Simulation summary

Ga3 Hf3 Sb3 Ti7 (P-62m, no. 189) by r2SCAN meta-GGA => net spin moment 0.00 μB/atom
Ruddlesden–Popper Ba3Sn2O7 by r²SCAN+rVV10 => net spin moment 0.00 μB/atom
Ac3 Al1 S6 (Cmc21, no. 36) by r²SCAN+rVV10 => net spin moment 0.00 μB/atom
Y5In3 (P63/mcm) by r2SCAN meta-GGA => net spin moment 0.00 μB/atom
Ba5Ga5Sb (P-6m2) by r2SCAN meta-GGA => net spin moment 0.00 μB/atom
cubic SrTaO3 by r²SCAN+rVV10 => net spin moment 0.00 μB/atom
Co2 Pd3 (R-3m, no. 166) by r2SCAN meta-GGA => net spin moment 0.96 μB/atom
BaGe5 (Imma) by r2SCAN meta-GGA => net spin moment 0.00 μB/atom
PrMn2O5 (Pbam) by HSE06 hybrid DFT (remark: 4f moments left out) => net spin moment 0.00 μB/atom
HfOS (hafnium oxysulfide) (P4/nmm, no. 129) by r2SCAN meta-GGA => net spin moment 0.00 μB/atom
Si16 W1 Zr15 (Cm, no. 8) by r2SCAN meta-GGA => net spin moment 0.00 μB/atom
Cu2 Mg1 Sn1 Te4 (I-42m, no. 121) by HSE06 hybrid DFT => net spin moment 0.00 μB/atom
K6 O7 Si2 (P21/c, no. 14) by r²SCAN+rVV10 => net spin moment 0.00 μB/atom
CsBaPS4 (Pnma) by r2SCAN meta-GGA => net spin moment 0.00 μB/atom
Cr5 Ti1 (Cmmm, no. 65) by r2SCAN meta-GGA => net spin moment 0.29 μB/atom
Ir1 Pb1 Tb1 (P-62m, no. 189) by r2SCAN meta-GGA (remark: 4f moments left out) => net spin moment 0.00 μB/atom